First-principles data

Task: estimate the vdW-DF-cx result for CsOsF6 (R-3).
Answer: magnetic moment 0.38 μB/atom

Task: estimate the WC result for K2Na2OSe (P4mm).
Answer: calculated smallest direct gap 1.811 eV